First-principles data

| crystal | symmetry | case | functional | calculated electronic band gap [eV] |
|---|---|---|---|---|
| Au2BrI | P42cm, No. 101 | atomically thin sheet, 1L nanosheet | HISS | 3.08 |
| GeHgO3 | R-3c, No. 167 | - | M08-HX | 5.65 |